First-principles data

Co1 Nb1 P1 (Pnma) / r²SCAN / ω$_{max}$: 421 cm-1 / first moment of the normalized phonon density of states: 254 cm-1 / Debye characteristic temperature from the first moment of the phonon spectrum: 487 K / width of the largest phonon bandgap: 79 cm-1 / vibrational energy at 0 K: 47.2 meV/atom / specific heat at constant volume at 298 K: 0.357 J g⁻¹ K⁻¹
Cr5 Na1 Se8 (C2/m) / HSE / high-frequency dielectric constant: 10.2 / refractive index: 3.20 / birefringence Δn: 0.448 / reflectance in the transparent region below the gap: 0.274 / electronic polarisability: 54.2 Å³ per formula unit
beta-NaFeO2-type LiGaSe$_2$ / r²SCAN / computed band gap of the nonpolar reference structure: 1.46 eV
ScZrV2O6 (P1) / r2SCAN+U / average vibrational frequency of the scandium atoms: 277 cm-1 / average vibrational frequency of the zirconium atoms: 212 cm-1 / average vibrational frequency of the vanadium atoms: 276 cm-1 / average vibrational frequency of the oxygen atoms: 434 cm-1
Ba3 Mg1 O9 Rh2 (P6$_3$/mmc) / r²SCAN / root-mean-square displacement of Ba along one axis at 298 K: 0.084 Å / root-mean-square displacement of Mg along one axis at 298 K: 0.073 Å / root-mean-square displacement of Rh along one axis at 298 K: 0.060 Å / root-mean-square displacement of O along one axis at 298 K: 0.089 Å
Ba1 S4 Sr3 (Cmmm) / r2SCAN+rVV10 (remark: without LO-TO splitting) / maximum zone-center phonon frequency (no LO-TO splitting): 257 cm-1
Ba2 N2 O11 Ti6 (Cm) / HSE / high-frequency dielectric constant: 5.22 / refractive index: 2.29 / birefringence Δn: 0.295 / reflectance in the transparent region below the gap: 0.153 / electronic polarisability: 37.7 Å³ per formula unit
Cu1 O4 V1 (Imma), free holes / r2SCAN + spin-orbit coupling (remark: The undoped crystal's own electrons and holes change the coefficient by 10 μV/K or more up to 10¹⁹ per cm³ at 600 K and up to 10²⁰ at 900 K, and the second set's often at heavier doping and lower temperature too. Those values hang on the gap, and on giving electrons and holes the same relaxation time. r2SCAN usually makes a gap too narrow. HSE06 gives these bands a gap of 1.88 eV) / thermopower S with 1e+18 carriers/cm³ at 300 K: 647 μV/K / thermopower S with 1e+19 carriers/cm³ at 300 K: 452 μV/K / thermopower S with 1e+20 carriers/cm³ at 300 K: 259 μV/K / thermopower S with 1e+21 carriers/cm³ at 300 K: 97 μV/K
As1 Ni1 Rh1 (P4/nmm) / r²SCAN / EPC constant λ: 0.12 / relative contribution of the three lowest phonon branches to λ: 38 % / superconducting transition temperature: 0.00 K / superconducting critical temperature T$_c$ (anisotropic calculation): 0.00 K / renormalized Sommerfeld coefficient γ$_0$(1 + λ$_{ep}$): 1.1 mJ/(K² mol of formula units) / total DOS at the Fermi level (both spins): 0.13 per eV per atom
Ni3Sn (P63/mmc) / r²SCAN / plasma frequency ω$_p$: 4.1 eV / Fermi-surface rms of the electron group velocity: 0.39 ×10⁶ m/s / ω$_{log}$: 18 meV / α²F(ω)/ω-weighted RMS phonon energy: 20 meV / λ⟨(ħω)²⟩: 64 meV² / λ-weighted median phonon energy: 19 meV
Cu3 Ta1 Te4 (P$\bar{4}$3m), at 300 K / r2SCAN+rVV10 / lattice thermal conductivity (k$_L$): 5.0 W/m-K / isotopically pure lattice thermal conductivity: 5.1 W/m-K / polycrystalline lattice thermal conductivity (100 nm grain size): 2.6 W/m-K / lattice thermal diffusivity: 3.2 mm²/s / ρc_v: 1.55 MJ/(m³ K) / heat-capacity-weighted anharmonic phonon linewidth as a percentage of frequency: 1.1
alpha-Co$_2$SiO$_4$, at 300 K / r2SCAN+U / lattice thermal conductivity along the a axis: 3.7 W/m-K / LTC along the b-axis: 6.7 W/m-K / lattice thermal conductivity along [001]: 7.5 W/m-K
Ga1 In1 Se2 Te2 Zn1 (P1), free holes / HSE06 + spin-orbit coupling / thermopower S with 1e+18 carriers/cm³ at 900 K: 662 μV/K / thermopower S with 1e+19 carriers/cm³ at 900 K: 465 μV/K / thermopower S with 1e+20 carriers/cm³ at 900 K: 277 μV/K / thermopower S with 1e+21 carriers/cm³ at 900 K: 123 μV/K
Ba3 Co3 O14 P2 Te1 (P321) / r2SCAN+U (remark: without LO-TO splitting) / maximum zone-center phonon frequency (no LO-TO splitting): 1063 cm-1
Ga1 Mg2 N4 P1 (Pmn2$_1$) / r²SCAN / F$_{vib}$(50 K): 91 meV/atom / F$_{vib}$(100 K): 91 meV/atom / F$_{vib}$(200 K): 86 meV/atom / F$_{vib}$(298 K): 76 meV/atom / F$_{vib}$(600 K): 14 meV/atom / F$_{vib}$(1000 K): -121 meV/atom
O5 Sn2 Zn1 (Cmcm) / r2SCAN + spin-orbit coupling / undoped electrical conductivity over relaxation time at 900 K: 0.00050 ×10¹⁸ per Ω m s
Ca1 F1 S1 (Cmce), at 600 K / r²SCAN / phonon frequency at 50% of cumulative κ$_{lat}$ (grain size 100 nm): 95 cm-1 / phonon frequency at 90% of cumulative κ$_{lat}$ (grain size 100 nm): 207 cm-1
Cr1 Fe1 O8 P2 (P2$_1$/m) / r2SCAN+U and HSE06 / frequency of the most intense IR-active phonon: 1099 cm-1 / infrared intensity I$_{IR}$ of the strongest IR-active phonon: 2613 km/mol / ΣI_IR: 10959 km/mol / max. polar LO freq.: 1252 cm-1
B1 H4 Na1 (P4$_2$/nmc) / r²SCAN / largest component of the Pockels tensor: 0.00 pm/V / maximum electro-optic figure of merit n³r: 0.00 pm/V / maximum n³r/ε with ε along the applied field: 0.00 pm/V
GaAlS3 (Cmc21), at 600 K / r2SCAN+rVV10 / cutoff frequency for 50% of the phonon heat transport: 58 cm-1 / cutoff frequency for 90% of the phonon heat transport: 144 cm-1
Co1 Ge2 Mg1 O6 (P$\bar{1}$), at 600 K / r2SCAN+U / cutoff frequency for 50% of the phonon heat transport: 72 cm-1 / cutoff frequency for 90% of the phonon heat transport: 194 cm-1
Ca1 O6 Ta1 W1 (P4$_2$nm), at 300 K / r2SCAN+U / third- to second-order force ratio F$_3$/F$_2$ in percent at classical thermal displacements: 14 / percentage of the inverse lifetime of heat-carrying phonons due to four-phonon collisions: 7 / wave-like tunneling share of κ$_L$ in percent: 7
Ag2O3 (Fdd2) / r2SCAN + spin-orbit coupling (remark: The undoped crystal's own electrons and holes change the coefficient by 10 μV/K or more up to 10¹⁹ per cm³ at 600 K and up to 10²⁰ at 900 K, and the second set's often at heavier doping and lower temperature too. Those values, of which some even have their sign reversed, hang on the gap, and on giving electrons and holes the same relaxation time. r2SCAN usually makes a gap too narrow. HSE06 gives these bands a gap of 1.71 eV) / ratio of a-axis electrical conductivity to relaxation time at 600 K without doping: 0.025 ×10¹⁸ per Ω m s / ratio of a-axis electrical conductivity to relaxation time at 900 K without doping: 0.40 ×10¹⁸ per Ω m s / undoped electrical conductivity over relaxation time along the b axis at 600 K: 0.014 ×10¹⁸ per Ω m s / undoped electrical conductivity over relaxation time along the b axis at 900 K: 0.23 ×10¹⁸ per Ω m s / undoped electrical conductivity over relaxation time along the c axis at 600 K: 0.024 ×10¹⁸ per Ω m s / undoped electrical conductivity over relaxation time along the c axis at 900 K: 0.40 ×10¹⁸ per Ω m s
KGdPdO3 (C2/m), at 300 K / r²SCAN / third- to second-order force ratio F$_3$/F$_2$ in percent at classical thermal displacements: 18 / percentage of the inverse lifetime of heat-carrying phonons due to four-phonon collisions: 10 / wave-like tunneling share of κ$_L$ in percent: 9
Ag3 As1 S4 (Pmn2$_1$) / r²SCAN / specific heat at constant volume at 298 K: 0.351 J g⁻¹ K⁻¹
monoclinic GeAs (C2/m), at 600 K / r2SCAN+rVV10 / phonon frequency at 50% of cumulative κ$_{lat}$ (grain size 100 nm): 62 cm-1 / phonon frequency at 90% of cumulative κ$_{lat}$ (grain size 100 nm): 113 cm-1
α-Ga4GeO8 (C2/m), electrons / HSE06 + spin-orbit coupling / thermopower S with 1e+18 carriers/cm³ at 600 K: -426 μV/K / thermopower S with 1e+19 carriers/cm³ at 600 K: -233 μV/K / thermopower S with 1e+20 carriers/cm³ at 600 K: -81 μV/K
B1 La3 O9 Te1 (P6$_3$), at 300 K / r²SCAN / lattice thermal conductivity (k$_L$): 2.6 W/m-K / isotopically pure lattice thermal conductivity: 2.7 W/m-K / polycrystalline lattice thermal conductivity (100 nm grain size): 1.9 W/m-K / lattice thermal diffusivity: 1.2 mm²/s / ρc_v: 2.19 MJ/(m³ K) / heat-capacity-weighted anharmonic phonon linewidth as a percentage of frequency: 2.0
In4Te3 (Pnnm) / HSE06 + spin-orbit coupling / intrinsic Seebeck coefficient at 300 K: -97 μV/K / intrinsic Seebeck coefficient at 600 K: -82 μV/K / intrinsic Seebeck coefficient at 900 K: -114 μV/K
ullmannite-type PdSbS / r²SCAN / average vibrational frequency of the palladium atoms: 135 cm-1 / average vibrational frequency of the antimony atoms: 133 cm-1 / average vibrational frequency of the sulfur atoms: 227 cm-1
Ca1 Cu3 O4 (Pm$\bar{3}$n) / HSE / high-frequency dielectric constant: 5.51 / refractive index: 2.35 / birefringence Δn: 0.000 / reflectance in the transparent region below the gap: 0.162 / electronic polarisability: 12.2 Å³ per formula unit
B1 S3 Tl1 (P2$_1$/c), electrons in the conduction band / r2SCAN + spin-orbit coupling / (S²σ/τ)_max at T = 300 K: 7.8 ×10¹⁰ W/(m K² s) / (S²σ/τ)_max at T = 600 K: 18 ×10¹⁰ W/(m K² s) / (S²σ/τ)_max at T = 900 K: 24 ×10¹⁰ W/(m K² s)